## GaIn₃Y₄ (space group Pmm2)
r²SCAN results
saturation magnetization: 0.046 T
degree of spin polarisation at the Fermi energy: 36 %

## Pt₄RhCa₂Ge₃ (space group P4̄m2)
r²SCAN results
mean atomic volume: 18 Å³/atom

## U4RuPt (space group P1)
r²SCAN results
average atomic basin volume of uranium from Bader analysis: 19.3 Å3
average atomic basin volume of ruthenium from Bader analysis: 19.0 Å3
average atomic basin volume of platinum from Bader analysis: 21.7 Å3

## MgPbK₂O₄ (space group P2/m)
r2SCAN shifted to the HSE06 gap results
n(0): 1.93
ε∞: 3.71
n(589 nm): 1.99
birefringence Δn at long wavelengths: 0.151
optical anisotropy Δn (589 nm): 0.176
Abbe number Vd: 17

## Y₄InC₂Bi (space group P6̄m2)
r²SCAN results
occupied C 2p band center relative to the Fermi level: -1.75 eV
bismuth 6s occupation number per atom: 1.7
occupied Bi 6s band center relative to the Fermi level: -11.00 eV
bismuth 6p occupation number per atom: 3.5
occupied Bi 6p band center relative to the Fermi level: -2.61 eV

## Mg8NiRh2 (space group C2/m)
r²SCAN results
interband part of Im ε(ω) at a photon energy of 0.5 eV: 52
interband part of Im ε(ω) at a photon energy of 0.75 eV: 53
interband part of Im ε(ω) at a photon energy of 1 eV: 37
interband part of Im ε(ω) at a photon energy of 1.25 eV: 23
interband part of Im ε(ω) at a photon energy of 1.5 eV: 20
interband part of Im ε(ω) at a photon energy of 2 eV: 16

## BiPd₅Mn (space group P4/mmm)
r²SCAN results
total magnetic moment per atom: 0.7 Bohr magnetons per atom

## Zr4CSe5 (space group C2/m)
r²SCAN results
interband part of Im ε(ω) at a photon energy of 0.5 eV: 7.3
interband part of Im ε(ω) at a photon energy of 0.75 eV: 1.4
interband part of Im ε(ω) at a photon energy of 1 eV: 2.8
interband part of Im ε(ω) at a photon energy of 1.25 eV: 9.7
interband part of Im ε(ω) at a photon energy of 1.5 eV: 8.8
interband part of Im ε(ω) at a photon energy of 2 eV: 10

## ScCu₂YTe₄ (space group P2/m)
r2SCAN+rVV10 results
C11: 83.4 GPa
C12: 30.2 GPa
C13: 31.5 GPa
C22: 99.7 GPa
C23: 31.6 GPa
C33: 83.2 GPa

## Al₂SiS (space group I4̄2d)
r²SCAN results
ratio of bulk modulus to shear modulus: 1.86
longitudinal elastic wave velocity (vl): 7.49 km s⁻¹
S-wave velocity VS: 4.19 km s⁻¹
Debye-averaged speed of sound: 4.66 km s⁻¹
Debye temperature (ΘD): 498 K
minimal lattice thermal conductivity (k_min): 1.1 W m-1 K-1

## Sn₇Pd₅ (space group I4mm)
r²SCAN results
spectral width of the indefinite-permittivity range: 0.00 eV
average interband ε₂ between 800 and 2500 nm: 56

## Pt₂LaSrP₂ (space group P6₃/mmc)
r²SCAN results
average atomic basin volume of strontium from Bader analysis: 18.1 Å3
average atomic basin volume of lanthanum from Bader analysis: 20.2 Å3
average atomic basin volume of platinum from Bader analysis: 24.7 Å3
average atomic basin volume of phosphorus from Bader analysis: 21.0 Å3

## Bi₂La₆AsTe₃ (space group C2/m)
r2SCAN+rVV10 results
As NQCC (absolute value): 10.1 MHz
highest nuclear quadrupole resonance frequency of arsenic: 5.38 MHz

## PdV (space group P4/mmm)
r²SCAN results
shortest V–Pd bond length: 2.74 angstrom

## V2F7 (space group C2/c)
r2SCAN+U results
C44: 20.1 GPa
C55: 37.6 GPa
C66: 21.7 GPa
C15: -4.2 GPa
C25: 6.1 GPa
C35: 2.3 GPa

## Hg₂P₃Cl (space group C2/c)
r²SCAN results
NN P–P separation: 2.20 angstrom
shortest Hg–P bond length: 2.46 angstrom
shortest Hg–Cl bond length: 3.04 angstrom

## Hf10Sn7 (space group P-31m)
r²SCAN results
lightness in the CIE L*a*b* color space: 74
a* (CIELAB colour): 2
CIE 1976 b* coordinate: 1
C* value in CIELAB color space: 3

## RuHg₂KCl₈ (space group P1̄)
HSE results
theoretical bandgap energy: 2.3 eV

## AlAu₁₁Ba (space group C2/m)
r²SCAN results
electronic density of states N(EF) with SO coupling: 0.27 per eV per atom

## Zn₇Ag₃Cu₂ (space group P2/m)
r²SCAN results
mean atomic volume: 15 Å³/atom

## ScAgInSn (space group Pmmm)
r²SCAN results
DOS at the Fermi level: 0.32 per eV per atom

## C13H5ClO9Ru3 (space group P-1)
r2SCAN+rVV10 results
average atomic basin volume of ruthenium from Bader analysis: 14.8 Å3
average atomic basin volume of hydrogen from Bader analysis: 6.5 Å3
average atomic basin volume of carbon from Bader analysis: 10.2 Å3
average atomic basin volume of oxygen from Bader analysis: 19.4 Å3
average atomic basin volume of chlorine from Bader analysis: 27.8 Å3

## Ru₂Tm₅O₁₂ (space group C2/m)
r²SCAN results
net moment of the non-4f electrons: 0.00 μB per formula unit

## V₂SrSbO₈ (space group C2/m)
r2SCAN+U results
vanadium 3d occupation number per atom: 3.0
occupied V 3d band center relative to the Fermi level: -5.80 eV
antimony 5s occupation number per atom: 0.9
occupied Sb 5s band center relative to the Fermi level: -9.01 eV
antimony 5p occupation number per atom: 1.1
occupied Sb 5p band center relative to the Fermi level: -7.74 eV

## CaV4S8 (space group Cm)
r²SCAN results
vanadium 3d occupation number per atom: 3.7
occupied V 3d band centre relative to the VBM: -2.46 eV
sulfur 3p occupation number per atom: 4.7
occupied S 3p band centre relative to the VBM: -3.31 eV

## NiRh4Ir4 (space group I4/mmm)
r²SCAN results
remark: metallic, and in good metals electrons carry most of the heat
ratio of bulk modulus to shear modulus: 1.77
longitudinal elastic wave velocity (vl): 5.70 km s⁻¹
S-wave velocity VS: 3.24 km s⁻¹
Debye-averaged speed of sound: 3.60 km s⁻¹
Debye temperature (ΘD): 449 K
minimal lattice thermal conductivity (k_min): 1.2 W m-1 K-1

## Ag₃CuSc₄ (space group P4/mmm)
r²SCAN results
optical absorption per unit volume of a small spherical particle in water between 400 and 700 nm: 27 μm²/μm³
optical absorption per unit volume of a small spherical particle in water between 700 and 1350 nm: 10 μm²/μm³

## Au₄CaSr (space group P6/mmm)
r²SCAN results
NN Au–Au separation: 2.73 angstrom
shortest Ca–Au bond length: 3.21 angstrom
shortest Sr–Au bond length: 3.41 angstrom

## ZnHgRbF₆ (space group C2/m)
r²SCAN results
average Bader charge of Rb: 0.94 e
average Bader charge of Hg: 1.52 e
average Bader charge of Zn: 1.62 e
average Bader charge of F: -0.68 e

## Sc₃CS₂ (space group Immm)
r²SCAN results
bulk elastic modulus: 118 GPa

## GaNaK₂P₂ (space group Ibam)
r2SCAN+rVV10 results
bulk elastic modulus: 29 GPa

## ZnBa₃ON₂ (space group P4/mmm)
r²SCAN results
average atomic basin volume of barium from Bader analysis: 26.2 Å3
average atomic basin volume of zinc from Bader analysis: 20.2 Å3
average atomic basin volume of oxygen from Bader analysis: 18.0 Å3
average atomic basin volume of nitrogen from Bader analysis: 18.9 Å3